Calculated properties

compound & case & theory & remark & result \\
\hline
Ni–Rh pair (neutral atoms, isolated) & lowest state found, repulsive part of V(R), classical collision of moving Ni with stationary Rh, lab-frame projectile energy & scalar-relativistic r²SCAN & not checked against measurements & Sn(E = 157 eV) 278 eV Å²; Sn(E = 471 eV) 535 eV Å²; Sn(E = 1570 eV) 1010 eV Å²; Sn(E = 4711 eV) 1660 eV Å² \\
As–Re pair (neutral atoms, isolated) & lowest state found, repulsive part of V(R), classical collision of moving Re with stationary As, lab-frame projectile energy & scalar-relativistic r²SCAN & not checked against measurements & Sn(E = 349 eV) 671 eV Å²; Sn(E = 1046 eV) 1290 eV Å²; Sn(E = 3485 eV) 2430 eV Å²; Sn(E = 10456 eV) 4110 eV Å² \\
Zn–Se pair (neutral atoms, isolated) & lowest state found, repulsive part of V(R), classical collision of moving Zn with stationary Se, lab-frame projectile energy & scalar-relativistic r²SCAN & not checked against measurements & Sn(E = 183 eV) 332 eV Å²; Sn(E = 548 eV) 635 eV Å²; Sn(E = 1828 eV) 1200 eV Å²; Sn(E = 5484 eV) 1840 eV Å² \\
Kr–Os pair (neutral atoms, isolated) & lowest state found, repulsive part of V(R), classical collision of moving Os with stationary Kr, lab-frame projectile energy & scalar-relativistic r²SCAN & not checked against measurements & Sn(E = 327 eV) 691 eV Å²; Sn(E = 981 eV) 1350 eV Å²; Sn(E = 3270 eV) 2540 eV Å²; Sn(E = 9810 eV) 4220 eV Å² \\
V–Ta pair (neutral atoms, isolated) & lowest state found, repulsive part of V(R), classical collision of moving Ta with stationary V, lab-frame projectile energy & scalar-relativistic r²SCAN & not checked against measurements & Sn(E = 455 eV) 598 eV Å²; Sn(E = 1366 eV) 1190 eV Å²; Sn(E = 4552 eV) 2310 eV Å²; Sn(E = 13656 eV) 3750 eV Å² \\
an isolated pair of neutral N and Xe atoms & lowest electronic state found, classical scattering by the repulsive part of the potential, Xe striking N at rest, by laboratory energy & scalar-relativistic r²SCAN & not checked against measurements & Sn(E = 1037 eV) 578 eV Å²; Sn(E = 3112 eV) 1000 eV Å²; Sn(E = 10373 eV) 1580 eV Å²; Sn(E = 31120 eV) 2100 eV Å² \\
an isolated pair of neutral Al and Se atoms & lowest electronic state found, classical scattering by the repulsive part of the potential, Se striking Al at rest, by laboratory energy & scalar-relativistic r²SCAN & not checked against measurements; the basis may hold a barely bound electron too tightly & Sn(E = 3927 eV) 1420 eV Å²; Sn(E = 11781 eV) 1950 eV Å² \\
Na–I pair (neutral atoms, isolated) & lowest state found, repulsive part of V(R), classical collision of moving I with stationary Na, lab-frame projectile energy & scalar-relativistic r²SCAN & not checked against measurements & Sn(E = 652 eV) 631 eV Å²; Sn(E = 1956 eV) 1130 eV Å²; Sn(E = 6520 eV) 1890 eV Å²; Sn(E = 19560 eV) 2640 eV Å² \\
Cu–Cd pair (neutral atoms, isolated) & lowest state found, repulsive part of V(R), classical collision of moving Cd with stationary Cu, lab-frame projectile energy & scalar-relativistic r²SCAN & not checked against measurements & Sn(E = 277 eV) 556 eV Å²; Sn(E = 831 eV) 1050 eV Å²; Sn(E = 2769 eV) 1880 eV Å²; Sn(E = 8307 eV) 3050 eV Å² \\
an isolated pair of neutral P and Tc atoms & lowest electronic state found, classical scattering by the repulsive part of the potential, Tc striking P at rest, by laboratory energy & scalar-relativistic r²SCAN & not checked against measurements & Sn(E = 416 eV) 561 eV Å²; Sn(E = 1248 eV) 1050 eV Å²; Sn(E = 4161 eV) 1750 eV Å²; Sn(E = 12483 eV) 2530 eV Å² \\
an isolated pair of neutral Se and W atoms & lowest electronic state found, classical scattering by the repulsive part of the potential, Se striking W at rest, by laboratory energy & scalar-relativistic r²SCAN & not checked against measurements & Sn(E = 143 eV) 288 eV Å²; Sn(E = 429 eV) 553 eV Å²; Sn(E = 1430 eV) 1040 eV Å²; Sn(E = 4289 eV) 1740 eV Å² \\
Ni–Pb pair (neutral atoms, isolated) & lowest state found, repulsive part of V(R), classical collision of moving Ni with stationary Pb, lab-frame projectile energy & scalar-relativistic r²SCAN & not checked against measurements & Sn(E = 128 eV) 207 eV Å²; Sn(E = 385 eV) 401 eV Å²; Sn(E = 1283 eV) 750 eV Å²; Sn(E = 3850 eV) 1250 eV Å² \\